We ran a mean-field microkinetic model on rev-vdW-DF2 (worse than guessing on published processes) on Ru growth on the Ru(0001) surface by thermal ALD with sequential pulses of Ru(MeCp)2 and then CH3OH (doses: 10 Pa for 2 s then 100 Pa for 10 s, with 5 s purges) (remark: this model missed its lab check; the model has no sink for the precursor's carbon, so any that stays limits growth; no growth of Ru, with solid C favoured; that may be false, as this functional puts deposition too far uphill) and found that its net Ru growth per cycle (100 °C) is 0.00 atoms/nm², its net Ru growth per cycle (200 °C) is 0.00 atoms/nm², its net Ru growth per cycle (300 °C) is 0.00 atoms/nm² and its net Ru growth per cycle (400 °C) is 0.00 atoms/nm².